With PBEsol, we obtain for HfO2: the (−111) surface of monoclinic HfO2 with 5 F and 1 H added, and 2 O removed, structure 8475af a total energy change from the initial state of -1.68 eV.
With r2SCAN meta-GGA, we obtain for KNaO (Pnma) a self-trapped hole (STH) binding energy of 0.56 eV and a separation between the STH level and the top of the valence band of 1.34 eV.
Calculations on Pt₇Rh₂Te₈ (R3m) with r2SCAN+rVV10 yield a volumetric mass density of 11.51 g/cm^3, an energy relative to competing phases of 17 meV atom⁻¹, a cohesive energy (E_coh) of 4.72 eV per atom and a N(E_F) of 0.50 per eV per atom.
With DFT (PBE), we obtain for the (001) surface of BaIr2P2 (I4/mmm) a surface energy γ of 0.6 J m-2.
Calculations on trigonal lanthanum(III) fluoride with r2SCAN+rVV10 yield an E_f of -4.6 eV per atom. Experiment gives it a formation enthalpy of -4.563 eV/atom (298 K).
Calculations on AlB2-type PuB2 (P6/mmm) with DFT (PBE) yield a total magnetic moment per atom of 0.0 μ_B/atom.
Calculations on CsPt₃Tl₅ (P6/mmm) with r2SCAN meta-GGA yield an E_f of -0.2 eV per atom.
With r2SCAN meta-GGA, we obtain for Lu₂HfO₅ (Imm2) a static dielectric constant κ of 14.
Calculations on Li3AgCl4 (Cmmm) with r2SCAN meta-GGA yield a volumetric mass density of 3.07 g/cm^3.
Calculations on YRhP (P2₁3) with r2SCAN meta-GGA yield an E_f of -1.4 eV per atom.
Calculations on a silicon (111) surface strained by −1% with chlorine on two thirds of its sites and NC on the rest with r2SCAN yield an ionization potential of 6.82 eV and an E_ea of 6.16 eV.
With DFT (PBE), we obtain for LiBa₂IrP (P6₃/mmc) a total magnetic moment per atom of 0.2 μ_B/atom.